Calculations on Pt substituting for Ru (site 1 of 2) in Ru3Rh2CoAl6 (space group C2/m) (1 in 6) with hybrid DFT (HSE06) yield a substitution energy E_sub of -1.13 eV.
With DFT (PBEsol), we obtain for neutral He at an interstitial site in Ba2Cu2CoO2S2 (space group I4/mmm) (36-atom cell) (remark: doubtful) a spin polarisation near the Fermi level of -63.74 % and a net spin magnetic moment per cell of 7.989 Bohr magnetons.
Calculations on HfCo6Si6 (space group P6/mmm) with DFT-LDA yield a density of electronic states g(E) within roughly 0.4 eV on either side of the Fermi level of 0.622 states/eV per atom.
Calculations on a (101) slab of Au3AgCu2 (space group P4/mmm) (10.9 Å film) with BEEF-vdW (remark: doubtful: it includes the strain energy of another functional's geometry) yield a specific surface energy of 0.96 J/m².